Calculated properties

At the HSE06 level, Ga8S8Te3Se (Pmm2) shows an energy of mixing from Ga2S2Te and Ga2S2Se in the I41md structure of 1.927 meV/atom.